DFT results

According to WC, Ag₂CuNTe₄ in #112 has a near-Fermi-level density of states (DOS, window half-width ≈ 0.4 eV) of 0.499 states/eV per atom.
At the hybrid DFT (HSE06) level, TaW4MoAs6 in P3m1 (+1.6% uniaxial strain along [0001]) shows a near-Fermi-level density of states (DOS, window half-width ≈ 0.4 eV) of 0.833 states/eV per atom.
According to hybrid DFT (HSE06), Cu3InSb2 in Cmcm has a near-Fermi-level density of states (DOS, window half-width ≈ 0.4 eV) of 0.293 states/eV per atom.
At the DFT (PBEsol) level, Cu₂Mn in #63 shows a near-Fermi-level density of states (DOS, window half-width ≈ 0.4 eV) of 0.418 states/eV per atom, a spin polarization ratio near the Fermi energy of -13.62 % and a largest local spin magnetic moment μ_spin of 3.456 μ_B.
According to SCAN, güggenite (Cu₂MgO₃) (+3% shear deformation between [100] and [001]) has a near-Fermi-level density of states (DOS, window half-width ≈ 0.4 eV) of 0.348 states/eV per atom.
At the DFT (r2SCAN) level, Ca₂In₄LaSi₄Y in #12 shows a near-Fermi-level density of states (DOS, window half-width ≈ 0.4 eV) of 0.350 states/eV per atom.
According to OFR2, C₅Ge₃Si₄ in #156 has a near-Fermi-level density of states (DOS, window half-width ≈ 0.4 eV) of 0.174 states/eV per atom.
According to hybrid DFT (HSE06), B₅GaP₆ in #156 ((101̄0) biaxial strain, ε = +3%) has a near-Fermi-level density of states (DOS, window half-width ≈ 0.4 eV) of 0.037 states/eV per atom.
According to MVS, AlGa₂Te₄ in #42 has a near-Fermi-level density of states (DOS, window half-width ≈ 0.4 eV) of 0.190 states/eV per atom.
At the HSE12s level, Au₂P₄Pb₃Zn₂ in #164 shows a near-Fermi-level density of states (DOS, window half-width ≈ 0.4 eV) of 0.155 states/eV per atom.
According to hybrid DFT (HSE06), C₃GePb₈ in #156 ((0001) biaxial strain, ε = -1%) has a near-Fermi-level density of states (DOS, window half-width ≈ 0.4 eV) of 0.338 states/eV per atom.
At the DFT (PBEsol) level, GeRu₃Si₂Zr₃ in #174 shows a near-Fermi-level density of states (DOS, window half-width ≈ 0.4 eV) of 0.499 states/eV per atom and an energy measured from that of the P6̄2m ordering with an unlike-pair fraction of 50% of -53.14 meV/atom.
According to DFT (r2SCAN), CoIr₂Ni₃Si₆ in #99 has a near-Fermi-level density of states (DOS, window half-width ≈ 0.4 eV) of 0.480 states/eV per atom.
At the DFT (PBEsol) level, CuNb₁₆Pt in #65 ((010) biaxial strain, ε = +1.6%) shows a near-Fermi-level density of states (DOS, window half-width ≈ 0.4 eV) of 0.971 states/eV per atom, a total energy per atom referenced to zero strain of 5.988 meV/atom and a mean in-plane normal stress in the tension-positive convention of 3.319 GPa.
At the DFT (PBEsol) level, Nb₂W₉ in #12 shows a near-Fermi-level density of states (DOS, window half-width ≈ 0.4 eV) of 0.417 states/eV per atom.
At the MS-PBEl level, As₄CaNiPdSr in #1 (uniaxially strained by +1% along [100]) shows a near-Fermi-level density of states (DOS, window half-width ≈ 0.4 eV) of 0.371 states/eV per atom.